Computed values

[DFT (LDA)] ZnHg2SeTe2 (Imm2): atomic volume = 30.2 Å^3/atom
[r²SCAN+rVV10] InTe (R3m), 2D slab, 1-layer slab: EA = 3.75 eV
[vdW-DF-cx] PdTeSe (P3m1): DOS near EF (about ±0.4 eV) = 0.435 states/eV per atom
[DFT-r2SCAN] Ta2Se(100) surface (P4/nmm), d_slab = 8.4 Å (remark: doubtful: it includes the strain energy of another functional's geometry): surface energy γ = 2.03 J m⁻²
[SevenNet-0+D3(BJ) (machine-learned potential)] In2SiGeO7 (Imma): modulus of rigidity (Hill average) = 81.72 GPa, VRH-averaged elastic modulus E = 217.9 GPa, maximum zone-centre vibrational frequency of the computational cell = 843.7 cm^-1, Poisson's ratio (Voigt–Reuss–Hill average) = 0.334, longitudinal acoustic velocity (polycrystalline average) = 7.092 km s⁻¹, transverse elastic wave velocity in the polycrystal = 3.544 km s⁻¹
[DFT-PBE] inverse Heusler CoMn2Si(110) surface, d_slab = 6.0 Å (remark: doubtful): net magnetization = 1.14 μB/atom
[MACE-MPA-0 (machine-learned potential)] Mg2Pd3O8 (P63mc), Ir substituting for Pd, 1 in 6: substitution energy E_sub = -1.01 eV
[DFT-r2SCAN] antiperovskite InY3C, point defect N_C, N doping level: 25%: length of lattice vector a = 4.892 Å, avg. dopant–NN distance (6 neighbors) = 2.444 Å, relative change in volume per atom = -1.615 %
[DFT-PBE] SrAg2 (Imma), (110) surface, 4.1 Å film: work function = 2.98 eV
[optB88-vdW] GaLaBaO4(100) surface (I4mm), d_slab = 9.9 Å: EA = 2.43 eV
[PBE+D3(BJ)] SnZrS4 (P2/m), 2D slab, thickness of 2 layers: EA = 6.33 eV
[DFT-r2SCAN] CoWP (Pnma), Re substituting for W, 1 in 8: length of lattice vector a = 5.739 Å, lattice parameter b = 3.737 Å, cell length c = 6.675 Å, avg. dopant–NN distance (15 neighbors) = 2.741 Å, relative change in volume per atom = -0.266 %
[PBEsol+D3(BJ)] AlGa2Sb3(100) surface (Imm2), d_slab = 4.3 Å: EA = 3.63 eV
[DFT (LDA)] Ba5SrPbSnO2 (P4/mmm): formation energy referenced to the P4/mmm phases of Sr6PbSnO2 and Ba6PbSnO2 = 5.976 meV atom⁻¹
[DFT (LDA)] GaNi2Sb(100) surface (Pmn2_1), d_slab = 7.3 Å (remark: doubtful: it includes the strain energy of another functional's geometry): surface energy γ = 1.46 J m⁻²
[DFT-PBEsol] Al3In4P5As2 (Cm): length of lattice vector a = 7.053 Å, lattice parameter b = 4.072 Å, cell length c = 23.42 Å
[DFT-PBE] ZnCdS2(11-20) surface (R3m), d_slab = 4.0 Å: EA = 3.73 eV
[DFT (LDA)] Ni4GeSi3 (R3), point defect Pd_Ni (next to 1 Ge, 6 Ni and 6 Si), Pd doping level: 25%: DOS near EF (about ±0.4 eV) = 0.399 states/eV per atom
[rev-vdW-DF2] Al2NiMn(110) surface (P4/mmm), d_slab = 5.9 Å: DOS near EF (about ±0.2 eV) = 0.713 states/eV per atom, spin polarisation near the Fermi level = -17.46 %, largest local spin magnetic moment μ_spin = 2.449 μ_B
[DFT-r2SCAN] Zn2Ag (P6_3/mmc): length of lattice vector a = 5.087 Å, cell length c = 8.039 Å, mass per unit volume = 8.798 g/cc, ⟨dNN⟩ = 2.616 Å, minimum interatomic distance = 2.468 Å
[PBE0] Al4BAs5 (Cm), point defect Ti_Al (site 3 of 4), 1/12 substitution: calculated width of the largest electronic gap close to EF = 0.459 eV, calculated electronic gap between occupied and empty levels = 0.382 eV, total magnetic moment per cell = 1 μ_B, largest local spin magnetic moment μ_spin = 0.678 μ_B
[AM05] PtSrSi (P2_13): DOS near EF (about ±0.4 eV) = 0.251 states/eV per atom
[DFT-PBE] HfVB4 (Immm): mean nearest-neighbour (NN) distance of vanadium for a coordination number of 12 = 2.423 Å
[DFT-PBEsol] Zn6TeS2Se3 (C2): calculated band gap = 1.28 eV